## ZnSn7O8 (R3), (10-11) surface
r2SCAN+rVV10 results
surface energy: 0.57 J/m²

## Sc4Sb3Se (Cmmm)
the Boltzmann equation for a metal (on r2SCAN's electron-phonon coupling, with PBEsol's spin-orbit correction) results
mean free path of electrons at 300 K in r2SCAN, with any correction for spin-orbit coupling: 11.5 nm
phonon-limited resistivity at 300 K in r2SCAN, with any correction for spin-orbit coupling: 22.50 μΩ cm
resistivity at 300 K of a square wire 8 nm wide in r2SCAN, with any correction for spin-orbit coupling: 38.4 μΩ cm
Drude lifetime of the electrons at 300 K: 18.2 fs
ratio of the highest to the lowest resistivity by direction in r2SCAN, with any correction for spin-orbit coupling: 1.07
phonon-limited resistivity at 300 K along the best direction in r2SCAN, with any correction for spin-orbit coupling: 21.56 μΩ cm

## Al2ZnGeN4 (#82)
r2SCAN results
shear modulus: 118 GPa
Young's modulus: 297 GPa

## Bi2NiO6 (Pbcn)
r2SCAN+U results
largest atomic moment: 1.58 μB
magnetisation: 0.00 T
size of the spin polarisation at Fermi level: 0.00 %
lead of parallel spins over the best other order: -19 meV per magnetic atom